{"compound": "alpha-WP2", "system": "+1.5% [100] uniaxial strain", "method": "HSEsol", "density of states N(E) averaged over approximately EF ± 0.2 eV [states/eV per atom]": 0.166, "ΔE vs. the undeformed cell [meV/atom]": 4.352, "applied uniaxial stress (σ > 0 for tension) [GPa]": 6.448}
{"compound": "VMoC2", "space_group": "R3m, no. 160", "method": "hybrid DFT (HSE06)", "lowest optical phonon frequency at Γ (imaginary shown as negative) [cm^-1]": 222.5}
{"compound": "kesterite Cu2ZnGeTe4", "system": "+2% [100] uniaxial strain", "method": "DFT (r2SCAN)", "remark": "without LO-TO splitting", "highest optical phonon frequency at Γ [cm^-1]": 212}
{"compound": "ZrFe4Au", "space_group": "F-43m", "method": "DFT (PBEsol)", "mean atomic volume [Å^3/atom]": 13}
{"compound": "CsLiZnTe2", "space_group": "I-4m2, no. 119", "method": "DFT-LDA", "remark": "doubtful: it includes the strain energy of another functional's geometry", "enthalpy of formation [eV/atom]": -0.9}
{"compound": "Sc3AlO", "space_group": "Pm-3m, no. 221", "method": "DFT-LDA", "theoretical band gap Eg [eV]": 0.0}
{"compound": "Ca2IrO3", "space_group": "Immm, no. 71", "method": "hybrid DFT (HSE06)", "enthalpy of formation [eV/atom]": -2.0}
{"compound": "K2MgBr2I2", "space_group": "I4/mmm, no. 139", "method": "DFT (PBEsol)", "mean atomic volume [Å^3/atom]": 35}
{"compound": "Zn5STe4", "space_group": "Imm2", "method": "PBEsol+D3", "theoretical Eg (direct) [eV]": 1.092}
{"compound": "Cd2SSe", "space_group": "I41/amd, no. 141", "system": "ε_biax = +1.5% in the (001) plane, all other strains zero", "method": "DFT (r2SCAN)", "theoretical Eg (direct) [eV]": 0.966}
{"compound": "Cs3AgTe", "space_group": "P63/m, no. 176", "method": "DFT (r2SCAN)", "remark": "without LO-TO splitting", "highest optical phonon frequency at Γ [cm^-1]": 141}
{"compound": "TlInS", "space_group": "Cmcm, no. 63", "method": "DFT (PBEsol)", "remark": "without LO-TO splitting", "highest optical phonon frequency at Γ [cm^-1]": 206}
{"compound": "Au2AgIn", "space_group": "P4/mmm, no. 123", "method": "PET-MAD-S 1.6 (machine-learned potential)", "enthalpy of formation [eV/atom]": -0.1}
{"compound": "Fe2CoGe", "space_group": "F-43m", "method": "BEEF-vdW", "mean atomic volume [Å^3/atom]": 12}
{"compound": "LaPt5Al2", "space_group": "I4/mmm, no. 139", "method": "PET-OMat-S (machine-learned potential)", "remark": "without LO-TO splitting", "highest optical phonon frequency at Γ [cm^-1]": 331}
{"compound": "GaAl4As4Bi", "space_group": "I-4m2, no. 119", "method": "DFT (r2SCAN)", "average electron effective mass [m_0]": 0.12}